Calculated properties

1. TiRh7 [Fm-3m], +3% biaxial strain in the (001) plane: DFT (LDA) calculated band gap 0.00 eV
2. monoclinic Al2Ga3P3Se3 [No. 6]: DFT-PBEsol electron effective mass 0.23 mₑ